Calculations on gaseous Zr(NMe2)3(SMe) (name: tris(dimethylamido)(methanethiolato)zirconium) with ωB97M-V without VV10//ωB97X-D3(BJ) yield a permanent dipole moment (PDM) of 2.56 D. Calculations on gaseous Rh(OH)2F4 with ωB97X-D3(BJ) yield an electric dipole magnitude of 1.73 D.